With BEEF-vdW, we obtain for orthorhombic La₄Sc₄Ge₄CN (space group Cmmm, No. 65) (remark: doubtful: it includes the strain energy of another functional's geometry) a La₂Sc₂Ge₂N–La₂Sc₂Ge₂C mixing energy (I4/mmm endmembers as reference) of -3.326 meV atom⁻¹.